Calculated properties

Calculations on fcc aluminum with DFT (PBEsol) yield an electronic density of states at the Fermi level N(EF) of 0.414 states/eV per atom, an avg. Fermi velocity vF of 14.31 10⁵ m/s, a GH of 30.66 GPa, a Young's modulus (Voigt–Reuss–Hill average) of 81.88 GPa, a C11 of 117.2 GPa and a C12 of 65.57 GPa. Experimentally, Al (Fm-3m) has a shear modulus of 26 GPa (fcc), a Young's modulus of 72 GPa (pure, soft), a C11 of 106.43 GPa (single crystal, 300 K) and a C12 of 61.9 GPa.
Calculations on SnSi3 (space group P-4m2) (+1.5% uniaxial strain along [110]) with GFN1-xTB (tight binding) yield a lowest zone-center optical phonon frequency (negative if imaginary) of 73.82 cm-1.
Calculations on LaPd2As2 (space group I4/mmm) (+2% biaxial strain in the (001) plane) with DFT-LDA yield a lattice parameter a of 4.331 Å, a c-axis lattice parameter of 10.04 Å, a crystal density of 8.842 g/cm³, an average distance from each atom to its closest neighbor of 2.657 Å, a shortest La nearest-neighbour distance of 3.304 Å and a longest La–X distance (X = first-shell neighbor) of 3.316 Å.
Calculations on zinc-blende GaSb (space group F-43m) with DFT (PBEsol) yield a bulk modulus B0 of 51 GPa. In the lab, it shows a bulk modulus of 56 GPa (zincblende).
Calculations on Sn₅ZnO₆ (space group #8) with hybrid DFT (HSE06) yield a calculated Eg^dir of 1.555 eV.
With SevenNet-l3i5 (machine-learned potential), we obtain for KTeSeO₆ (space group #74) an atomic volume of 14 Å^3/atom.
Calculations on ordered HgS₀.₈Te₀.₂ (space group #119) (+3% biaxial strain in the (100) plane, other dimensions held) with DFT (PBEsol) yield an energy relative to the unstrained structure of 17.51 meV atom⁻¹ and an average of the two in-plane principal stresses (tension taken as positive) of 3.236 GPa.
Calculations on GaBAsSb (space group #25) (-1.5% uniaxial strain along [100]) with DFT (PBE) yield a lattice parameter a of 3.777 Å, a b of 3.889 Å, a c-axis lattice parameter of 5.693 Å, a crystal density of 5.504 g/cm³, an average distance from each atom to its closest neighbor of 2.300 Å and a shortest As nearest-neighbour distance of 2.211 Å.